DFT results

compound & symmetry & system & method & remark & result \\
\hline
Hf2Pd9Bi & P4/mmm, #123 & neutral Hf antisite on the Pd site (Hf_Pd) (site 2 of 4), 24 atoms/cell & HISS & - & density of electronic states g(E) within roughly 0.4 eV on either side of the Fermi level 0.479 states/eV per atom \\
Pt2CuIn4 & R-3m & (10-11) surface, 7.4 Å film & r²SCAN+SOC & doubtful: it includes the strain energy of another functional's geometry & surface formation energy 0.8 J m-2 \\
CuBSSe & Cc, #9 & substitutional Br on the S site (Br_S), substitution level 1/10 & HSE06 & - & theoretical width of the largest electronic gap close to E_F 1.126 eV; theoretical HOMO-LUMO gap 0.950 eV; M_tot per cell 1 Bohr magnetons; maximum local spin moment 0.240 Bohr magnetons \\
TaV3Ga2C2 & P3m1 & (11-20) surface, 7.4 Å film & r2SCAN & - & theoretical band gap 0.0 eV \\
Ti2ZnO & P21/m & neutral N interstitial, 32-atom cell & PBEsol & doubtful: it relaxed to a cell whose proportions differ from the given one's by over 8% & density of electronic states g(E) within roughly 0.4 eV on either side of the Fermi level 0.641 states/eV per atom \\
pilsenite (Bi4Te3) & R-3m, #166 & substitutional Sr on the Bi site (Sr_Bi) (6-fold site), substitution level 1/16 & HSE06 & - & theoretical HOMO-LUMO gap 0.000 eV \\
Fe4Ge & I4/m, #87 & - & SevenNet-l3i5 (machine-learned potential) & doubtful: it relaxed to a cell whose proportions differ from the given one's by over 8% & E_form -0.1 eV per atom \\
Zr3TiN4 & C2/m, #12 & substitutional O on the N site (O_N) (next to 2 Ti and 4 Zr), dopant: O, 6.25% & MS1 & - & density of electronic states g(E) within roughly 0.4 eV on either side of the Fermi level 0.365 states/eV per atom \\